Calculated properties

Zn$_{2}$CaAs$_{2}$ (P-3m1, No. 164) was studied in DFT (r2SCAN), where its density equals 5.12 g/cc, its formation energy ΔE$_{cp}$ relative to the most competing phases equals -95 meV/atom and its E$_{coh}$ equals 2.95 eV atom⁻¹. When it is measured, the density is 5.06 g/cm³ (CaAl2Si2 type, X-ray density, X-ray diffraction). Within r2SCAN+U, AgFeV2O7 (P-1) is found to have a density of 4.42 g/cc and a formation energy ΔE$_{cp}$ relative to the most competing phases of -3 meV/atom. Within DFT (r2SCAN), olivine-type magnesium thioaluminate is found to have a density of 2.55 g/cc, a formation energy ΔE$_{cp}$ relative to the most competing phases of -31 meV/atom and an E$_{coh}$ of 4.36 eV atom⁻¹. hexagonal close-packed niobium (spin polarization neglected) was studied in DFT (r2SCAN), where its density equals 8.31 g/cc, its E$_{coh}$ equals 6.12 eV atom⁻¹ and its density of states at the Fermi energy equals 1.336 per eV per atom. As measured, Nb (Im-3m) has a cohesive energy of 7.57 eV per atom (tabulated as surface binding energy, taken equal to cohesive energy). As measured, Nb (bcc, Im-3m) has a density of 8.5 g/cm³. Within DFT (r2SCAN), La2TiO5 (Pnma) is found to have a density of 5.44 g/cc, a formation energy ΔE$_{cp}$ relative to the most competing phases of -24 meV/atom and an E$_{coh}$ of 7.02 eV atom⁻¹. Experiment gives it a density of 5500 kg/m³. Sm(OH)2Cl (Pnma) was studied in HSE06+D3, where its density equals 5.09 g/cc and its formation energy ΔE$_{cp}$ relative to the most competing phases equals -41 meV/atom. As measured, Sm(OH)2Cl (P21/m) has a density of 4.93 g/cm³ (single crystal, X-ray density, X-ray diffraction). stannite GaZn$_{2}$CuSe$_{4}$ was studied in DFT (r2SCAN), where its density equals 5.41 g/cc, its formation energy ΔE$_{cp}$ relative to the most competing phases equals 4 meV/atom and its E$_{coh}$ equals 3.18 eV atom⁻¹. Within DFT (r2SCAN), TmTaB4 (P6/mmm) is found to have a density of 10.82 g/cc, a formation energy ΔE$_{cp}$ relative to the most competing phases of -85 meV/atom and a density of states at the Fermi energy of 0.15 per eV per atom. Within r2SCAN+rVV10, InCdAsS (P3m1, No. 156) is found to have a density of 5.20 g/cc, a formation energy ΔE$_{cp}$ relative to the most competing phases of 21 meV/atom and an E$_{coh}$ of 3.08 eV atom⁻¹. W$_{2}$SrO$_{6}$ (C2/m, No. 12) was studied in r2SCAN+U, where its density equals 7.07 g/cc and its formation energy ΔE$_{cp}$ relative to the most competing phases equals 80 meV/atom. Within DFT (r2SCAN), Sn$_{4}$Rh$_{6}$B (P6$_{3}$/mmc, No. 194) is found to have a density of 9.76 g/cc, a formation energy ΔE$_{cp}$ relative to the most competing phases of -36 meV/atom, an E$_{coh}$ of 5.22 eV atom⁻¹ and a density of states at the Fermi energy of 0.22 per eV per atom. Within DFT (r2SCAN), AlLa$_{3}$Ge$_{3}$ (Imm2, No. 44) is found to have a density of 6.10 g/cc, a formation energy ΔE$_{cp}$ relative to the most competing phases of 35 meV/atom, an E$_{coh}$ of 4.71 eV atom⁻¹ and a density of states at the Fermi energy of 0.46 per eV per atom. Within DFT (LDA), Zr$_{3}$SiO$_{8}$ (I-42m, No. 121) is found to have a density of 5.74 g/cc and a formation energy ΔE$_{cp}$ relative to the most competing phases of 33 meV/atom. Within r2SCAN+U, zinc molybdate (P2/c, No. 13) is found to have a density of 5.72 g/cc and a formation energy ΔE$_{cp}$ relative to the most competing phases of -29 meV/atom. As measured, ZnMoO4 (P-1) has a density of 4.34 g/cm³. Tl$_{2}$Sb$_{3}$Te$_{6}$ (R-3m, No. 166) was studied in r2SCAN+rVV10, where its density equals 7.11 g/cc, its formation energy ΔE$_{cp}$ relative to the most competing phases equals 20 meV/atom, its E$_{coh}$ equals 2.74 eV atom⁻¹ and its density of states at the Fermi energy equals 0.51 per eV per atom. CaAs$_{2}$O$_{6}$ (P-31m, No. 162) was studied in DFT (r2SCAN), where its density equals 4.59 g/cc, its formation energy ΔE$_{cp}$ relative to the most competing phases equals -73 meV/atom and its E$_{coh}$ equals 4.70 eV atom⁻¹. AuCs$_{3}$Ge$_{4}$ (Pmmn, No. 59) was studied in DFT (r2SCAN), where its density equals 4.99 g/cc, its formation energy ΔE$_{cp}$ relative to the most competing phases equals -54 meV/atom and its E$_{coh}$ equals 2.97 eV atom⁻¹. Y$_{6}$As$_{5}$ (C2/m, No. 12) was studied in DFT (r2SCAN), where its density equals 5.21 g/cc, its formation energy ΔE$_{cp}$ relative to the most competing phases equals 20 meV/atom, its E$_{coh}$ equals 5.18 eV atom⁻¹ and its density of states at the Fermi energy equals 0.25 per eV per atom. Zr3HgO (Cmcm) was studied in r2SCAN+rVV10, where its density equals 9.08 g/cc, its formation energy ΔE$_{cp}$ relative to the most competing phases equals 6 meV/atom, its E$_{coh}$ equals 5.62 eV atom⁻¹ and its density of states at the Fermi energy equals 0.53 per eV per atom. YLa$_{2}$Sb$_{2}$ (P4/mbm, No. 127) was studied in DFT-PBEsol, where its density equals 6.69 g/cc, its formation energy ΔE$_{cp}$ relative to the most competing phases equals 15 meV/atom and its density of states at the Fermi energy equals 1.29 per eV per atom. Within DFT (r2SCAN), CoCuLi$_{2}$O$_{4}$ (Imma, No. 74) is found to have a density of 5.06 g/cc, a formation energy ΔE$_{cp}$ relative to the most competing phases of 7 meV/atom and an E$_{coh}$ of 4.38 eV atom⁻¹. chalcopyrite copper indium sulfide was studied in r2SCAN+rVV10, where its density equals 4.81 g/cc, its formation energy ΔE$_{cp}$ relative to the most competing phases equals -34 meV/atom and its E$_{coh}$ equals 3.85 eV atom⁻¹. Measurements on it find a density of 4.75 g/cm³ (chalcopyrite). Within r2SCAN+U+rVV10, α-manganese molybdate is found to have a density of 4.19 g/cc and a formation energy ΔE$_{cp}$ relative to the most competing phases of 48 meV/atom. In experiments on it, the density is 4.02 g/cm³ (α). LaB$_{2}$C$_{2}$ (P4/mbm, No. 127) was studied in DFT (r2SCAN), where its density equals 5.27 g/cc, its formation energy ΔE$_{cp}$ relative to the most competing phases equals -87 meV/atom, its E$_{coh}$ equals 6.83 eV atom⁻¹ and its density of states at the Fermi energy equals 0.18 per eV per atom.